When a Pca2_1 HfO₂ (111) slab in vacuum (6 cation layers) (P ∥ c, 1×2 supercell of area 90 Å², 2 OH⁻/H⁺ adsorbate pairs on the +/− polar faces, 2 La on Hf sites plus 1 V_O, dopants in the first cation layer at the − face) is calculated with r²SCAN on r²SCAN+rVV10 geometries (remark: not checked against measurements; includes a lasting rearrangement of the host; sensitive to the arrangement of H), the doping-induced change in the vacuum level difference (positive polar surface minus negative polar surface) is 0.60 eV.
We ran rev-vdW-DF2//r²SCAN+rVV10 on the reaction Zr(NMe2)* + F* + HNMe2(g) → Zr(NMe2)2* + HF(g) at a top Zr atom (originally bonded to 6 F; already out on the surface, 6.4 Å from its lattice site) on ZrO₂(1̄11) (monoclinic, fluorinated surface, 18.0 F/nm²) (reconstructed surface, 1.33 nm² cell) (remark: not checked against measurements; includes a rearrangement of the surface; the surface has many rebuilt forms, and lower ones may exist; the surface is metastable, as it has a lower form) and found that its ligand uptake energy (negative = exothermic) is 0.92 eV.
We ran r²SCAN on r²SCAN+rVV10 geometries on a surface Pt atom (bonded to 9 Pt, and to Hf of the adsorbate; 0.1 Å above the adsorbate-free surface's top heavy atom) beside intact adsorbed HfCl4 on clean (111) surface of platinum (coverage 0.94 × 10¹⁴ cm⁻²) and found that its initial-state Bader charge of Pt (no core hole) is -0.38 e and its Pt Bader charge (core-hole state, incl. hole charge) is -0.29 e.
We ran HISS on a nearest-neighbor V_Al–V_N pair in aluminum nitride (spin magnetic moments of 1 and 0 μB in charge states -1 and -2, respectively) (remark: a lower electronic state was found; such barriers missed their lab check, and real ones can be far lower) and found that its classical electron-capture energy barrier from the crossing of the configuration-coordinate curves, initial charge -1 is 1.00 eV, its Marcus-theory energy barrier to electron capture, initial charge -1 is 1.02 eV and its Marcus barrier for hole capture in charge state -2 is 0.67 eV.
We ran r²SCAN+rVV10 on K-site-substituted KTaO₃ in the perovskite structure (4 Na per 8 f.u.) (single quasirandom supercell optimized at zero stress, Pmm2, pseudocubic axes ordered a ≤ b ≤ c) (remark: not checked against measurements; functionals give different space groups; includes local shifts around the defects) and found that its mean polar displacement Δ_Ta along a is 0.000 Å, its average polar shift of Ta in the b direction is 0.000 Å and its mean polar displacement Δ_Ta along c is 0.003 Å.
When the reaction [Pt(C₂H₃O₂)(H₂O)₃]⁺(aq) ⇌ [Pt(C₂H₃O₂)(OH)(H₂O)₂](aq) + H⁺(aq) (ligand, in any protonation state: acetate) is calculated with ωB97M-V/C-PCM//B3LYP-D4 with no outer waters and a literature proton hydration energy (remark: the same calculation in ωB97M-V/SMD missed its lab check), the −log₁₀ Ka (T = 25 °C) is -0.7.
When aqueous [Ru(C2H3O2)(OH)3(H2O)2] (octahedral, triplet, ligand bound by 1 carboxyl O; ligand, in any protonation state: acetate) is calculated with ωB97M-V/SMD//B3LYP-D4 with 12 explicit outer waters, the total IAO charge on the outer water molecules is -0.01 e.
When a C vacancy near the SiO₂ interface on both polar faces of 4H-SiC (model 3) (within the 4H-SiC layer, 3.8 Å from its Si-polar (0001) face adjoining SiO₂ at interface 1, site bonded to 4 Si) is calculated with HSE06 (remark: one site in one model; this method missed its lab check; includes rebonding), the E_vert(0 → -1) − EV in 4H-SiC is 3.27 eV, the energy gained by relaxing the defect in charge state -1 from the geometry of charge state 0 is 0.59 eV, the E_vert(-1 → 0) − EV in 4H-SiC is 1.94 eV, the energy gained by relaxing the defect in charge state 0 from the geometry of charge state -1 is 0.75 eV and the mass-weighted displacement ΔQ between charge states 0 and -1 is 2.3 amu^½ Å.
We ran ωB97X-D3(BJ) on the transition state of the gas-phase protolysis Pt(CH3)3Cp + N2H4 → Pt(NH2NH)(CH3)2Cp + CH4 (reaction path with 2S+1 = 1) and found that its d(Pt–C) of the breaking bond is 2.31 Å, its Mayer bond index of the breaking Pt···C bond is 0.46, its d(H–N) of the breaking bond is 1.32 Å, its Mayer bond index of the breaking H···N bond is 0.35, its length of the developing platinum–nitrogen bond is 2.17 Å and its Pt–N Mayer bond order (forming bond) is 0.74.
We ran PBEsol on HSE06 geometries on La on Hf's site next to W on Hf's site in monoclinic HfO2 (space group P21/c) (charge 0, spin 1/2, about C1 symmetry, nucleus: La with 7 O at 2.25 to 2.44 Å, part of the defect, 3.36 Å from the atom with the most spin) and found that its Voronoi atomic spin population ρ is 0.002 electrons.
We ran rev-vdW-DF2//r²SCAN+rVV10 on diamond(100)-(2×1), with one H on each dimer atom, after replacing 7.9 H per nm² by Cl (1.01 nm² cell) (remark: r2SCAN+rVV10 missed its lab check on level shifts) and found that its change in the vacuum level from the unmodified surface, with potentials aligned deep in the slab is 2.08 eV.
We ran RPBE//r²SCAN+rVV10 on the etch step *GaF2 + HCl(g) → *GaF2-Cl + H (on 1 N), where Cl is shared with Ga and Ga (HCl splitting its H-Cl bond) on GaN(0001) at θ(F) = 0.75 ML with respect to top-layer Ga (1.05 nm² surface cell) (remark: not checked against measurements; other bonds change too; the polar slab has an unscreened field) and found that its energy change from the separated reactants to the product is -0.27 eV.
We ran r2SCAN on an O atom (bonded to 2 Ga and 2 Zn; 2.72 Å from the defect) at an O vacancy holding one H (charge -1; as H on metal; the missing O was bonded to 2 Ga and 1 Zn; nearest metals Ga at 1.4 Å, Ga at 2.1 Å, Zn at 2.6 Å, Ga at 2.9 Å and Ga at 3.1 Å) in In-Ga-Zn oxide (amorphous, 1:2:1 metal atomic ratio) (remark: such values missed their lab check; a learned potential made the glass; it may ionize in a larger cell; metals trap two of the electrons, and in HSE06 such forms are almost never as stable as charge +1) and found that its NQCC C_Q for ¹⁷O is 1.99 MHz and its quadrupole asymmetry parameter η is 0.87.
When the aqueous reaction H3PO4 + H8O13Si8 (SMILES O[Si]12O[SiH]3O[SiH]4O[SiH]5O[SiH](O3)O[SiH](O[SiH](O5)O[SiH](O4)O1)O2) → H2O + H9O16PSi8 (SMILES O=P(O)(O)O[Si]12O[SiH]3O[SiH]4O[SiH]5O[SiH](O3)O[SiH](O[SiH](O5)O[SiH](O4)O1)O2) (undissociated molecules at 1 mol/L in pure water, no explicit solvent) is calculated with PBE0-D3(BJ)/SMD//B3LYP-D4 (remark: checked against only a few measurements), the G(products) − G(reactants) at 25 °C is 13.7 kJ/mol.
We ran RPBE//rev-vdW-DF2 on the dissociation of adsorbed Si₂H₆ into adsorbed SiH₃SiH₂ and H on the Si/Ti-terminated Ti₅Si₃(0001) surface (remark: the program warned about an electronic state; the barrier may be too low, as DFT didn't follow the whole path; it probably has a faster way to split) and found that its Ea from the adsorbed reactant is 0.31 eV and its apparent activation barrier, referenced to the gas-phase reactant is -1.37 eV.
We ran r²SCAN+rVV10 on a shorted capacitor of tetragonal (P4mm) KNbO3 (001) between Rh(001) electrodes (16 cation planes thick, ending in NbO2 below and KO above, fcc Rh strained to fit the film, abrupt single-domain model, polarized toward the top interface, reached by spontaneous reversal from the opposite polarity, at the interface that the polarization points away from) (remark: not checked against measurements) and found that its areal density of O(film)–Rh(electrode) contacts is 12.7 per nm², its shortest contact distance between film O and electrode Rh atoms is 2.07 Å, its average length of interfacial contacts between O atoms of the film and Rh atoms of the electrode is 2.07 Å, its areal density of Nb(film)–Rh(electrode) contacts is 25.4 per nm², its shortest contact distance between film Nb and electrode Rh atoms is 2.90 Å and its average length of interfacial contacts between Nb atoms of the film and Rh atoms of the electrode is 2.91 Å.
When gaseous AlCl2(iPr-amd) (name: dichloro(N,N'-diisopropylacetamidinato)aluminium) is calculated with r²SCAN-D4//ωB97X-D3(BJ) (remark: not checked against measurements; the ion is at best metastable; a dipole-bound anion wouldn't show in this basis), the AEA is 0.07 eV.
We ran harmonic transition-state theory on optB88-vdW//rev-vdW-DF2 on Ru(acac)2(CO)₂* → Ru(acac)(CO)₂* + acac* (acac = acetylacetonate) on Ru(0001) with a preadsorbed H layer of 5.0 per nm² (1.59 nm² cell, acac: acetylacetonate) (remark: the same calculation in rev-vdW-DF2 missed its lab check on clean surfaces' barriers; the search may have missed a lower arrangement of the layer; DFT didn't follow the whole path; may be too fast, as any rise to the separated fragments isn't counted) and found that its log10(k1/s⁻¹), forward step, T = 200 °C is 6.3, its log10(k1/s⁻¹), forward step, T = 300 °C is 7.5, its log10(k1/s⁻¹), forward step, T = 400 °C is 8.3 and its log10(reaction probability per collision from the gas) at 300 °C, site blocking by the layer ignored is 0.0.
We ran optB86b-vdW on r²SCAN geometries on vacancy-mediated migration of vanadium in hexagonal molybdenum phosphide (space group P6̄m2) (substitutional on the Mo site, paired with V_Mo) (remark: not checked against measurements; activation energies built on it missed their lab check) and found that its migration barrier within the (001) plane is 3.95 eV, its upper-bound activation energy for migration in three dimensions is 5.40 eV and its highest saddle-point energy for solute jumps, relative to the most stable solute–vacancy pair is 3.16 eV.
We ran r²SCAN on HSE06 geometries on a nearest-neighbor C_Al–C_Al pair in alpha-alumina (charge +3, spin 1/2, about C1 symmetry, nucleus: O with 3 Al at 1.80 to 1.84 Å, 2.63 Å from the atom with the most spin) (remark: in a test radical the isotropic part was over 25% off the all-electron value) and found that its Fermi contact hyperfine coupling a_iso of ¹⁷O is -9.21 MHz and its anisotropic part b of the ¹⁷O hyperfine interaction (A∥ = a_iso + 2b) is -7.47 MHz.
We ran DD-r²SCAN on Hf on Si's site next to N on O's site in alpha-quartz SiO2 (space group P3221) (in its lowest form at each charge) (remark: the supercell may bias an open shell's anisotropy; depends on the cell's size; not checked against measurements) and found that its P_min (q = +2, EF at VBM), lowest principal value of the elastic dipole tensor Pij (P > 0 for expansion) is -21.9 eV, its middle eigenvalue of the elastic dipole tensor, charge state +2, EF at the valence band maximum (positive for lattice expansion) is 3.8 eV and its P1 in the +2 charge state for EF = Ev (elastic dipole principal values ordered P1 ≥ P2 ≥ P3, positive for dilatation of the crystal) is 15.5 eV.
We ran LAK with a full core hole on r²SCAN geometries on an O atom (of a hydroxyl; neighbours Zn at 2.02 Å (which has 4 O), Zn at 2.08 Å (4 O), In at 2.46 Å (5 O); H at 0.989 Å; 0.99 Å from the defect) at interstitial H (charge +1; as a hydroxyl; nearest metals Zn at 2.2 Å, Zn at 2.4 Å, Ga at 2.4 Å, In at 2.7 Å and Zn at 2.8 Å) in amorphous In-Ga-Zn oxide (In:Ga:Zn = 1:3:6) (1 eV broadening, energy scale calibrated to ZnO's measured peak) (remark: such values missed their lab check; a learned potential made the glass) and found that its oxygen K-edge XAS onset (0.25 Mb cross-section threshold) is 533.27 eV, its O K-edge absorption centroid position in the 528–548 eV window is 539.27 eV, its X-ray absorption peak energy Ep (O K edge, 1st of 3 peaks) is 537.6 eV, its position of the 2nd of 3 oxygen K-edge absorption peaks is 539.1 eV and its oxygen K-edge NEXAFS peak position (3rd peak out of 3) is 547.2 eV.
We ran r2SCAN on an O atom (bonded to 1 In and 3 Zn; 2.94 Å from the defect) at an O vacancy (charge +2; the missing O was bonded to 1 In and 3 Zn; nearest metals Zn at 1.7 Å, Zn at 1.9 Å, Zn at 2.5 Å, In at 2.7 Å and Zn at 3.3 Å) in amorphous In-Zn-O with In:Zn = 1:5 (remark: such values missed their lab check; a learned potential made the glass; includes a lasting rearrangement of the glass) and found that its NQCC C_Q for ¹⁷O is 2.49 MHz and its quadrupole asymmetry parameter η is 0.64.
We ran rev-vdW-DF2 on the reaction CH3CH2I* → C2H5* + I* on Ir(111) precovered with 1.9 (Cp) per nm² (1.61 nm² cell) (remark: this method missed its lab check on clean surfaces' barriers; the layer has a lower arrangement that the search missed; the clean surface's cell may differ in width; further bonds break past the saddle) and found that its transition-state destabilisation relative to the clean surface, both energies referenced to the gas (positive = less stable) is 0.32 eV.